1. monoclinic zirconium(IV) oxide, Nb-H pair (Nb_Zr–H_i), charge +1, spin 1/2, about C1 symmetry, nucleus: Nb with 7 O at 2.05 to 2.21 Å and 1 H at 2.34 Å, part of the defect and with the most spin: HSE06 hybrid DFT (remark: not checked against measurements) ⁹³Nb quadrupolar coupling constant (CQ) -85.6 MHz, quadrupole asymmetry parameter 0.38
2. m-hafnium(IV) oxide, Nb-Y pair (Nb_Hf–Y_Hf), charge +1, spin 1/2, about C1 symmetry, nucleus: Nb with 7 O at 1.88 to 2.24 Å, part of the defect, 3.71 Å from the atom with the most spin: PBEsol on HSE06 geometries (remark: not checked against measurements; the sign means little, as η is near 1) ⁹³Nb quadrupolar coupling constant (CQ) -66.0 MHz
3. diamond-cubic germanium (Fd-3m, no. 227), substitutional Nb dopant (Nb_Ge), at the measured lattice, charge -1, spin 1, about Td symmetry, nucleus: Nb with 4 Ge at 2.53 Å, part of the defect and with the most spin: r2SCAN on HSE06 geometries (remark: not checked against measurements; a mean over unlike nuclei or directions) ⁹³Nb quadrupolar coupling constant (CQ) 0.00 MHz